DFT results

compound & case & method & remark & result \\
\hline
TiSi$_{2}$(001) (Strukturbericht C54, clean surface) & Mo atom (in Cl2MoO; bonded to O and 2 Cl, and to 2 Si and 2 Ti of the surface) of reacted MoOCl4 (split into Cl2Mo (on Si and Ti), O (on Si and Ti) and 2 × Cl (on Ti)), adsorbed at a surface density of 0.64 × 10¹⁴ per cm² & RPBE ΔSCF on r2SCAN+rVV10 geometries & not checked against measurements; the thin slab distorts; the surface is metastable, as it has a lower form; other products may be lower; less sure for a transition metal in a compound & E$_{B}$(Mo 3d5/2) + φ(adsorbate-free surface) − E$_{B}$(Mo 3d5/2 of gaseous MoOCl$_{4}$, site bonded to O and 4 Cl) -8.27 eV \\
single Zr adatom at a close-packed step on vicinal Pt(100) & - & transition-state theory on r2SCAN+rVV10 & this method missed its lab check on barriers; the adatom is metastable, as it's lower once it enters or rearranges the surface & hop frequency per pathway along the bottom of the step at 25 °C 0.041 s⁻¹; hop frequency per pathway along the bottom of the step at 100 °C 27 s⁻¹; hop frequency per pathway along the bottom of the step at 250 °C 43000 s⁻¹; hop frequency per pathway along the bottom of the step at 400 °C 2.6e+06 s⁻¹ \\